Calculations on FeZn2Al3Ga3 in P-62m with r2SCAN (remark: doubtful: the cell and its end members may not have kept one structure) yield an enthalpy of mixing ΔH_mix from the P-62m end members FeZn2Al6 and FeZn2Ga6 of -4.456 meV atom⁻¹.